Calculated properties

1. Pd2AuSn4 in R-3m, (10-11) surface, 11.2 Å film: r2SCAN+SOC calculated bandgap 0.00 eV
2. Pd6Ca2As3 in P-62m, no. 189: rev-vdW-DF2 density of electronic states g(E) within roughly 0.4 eV on either side of the Fermi level 0.359 states/eV per atom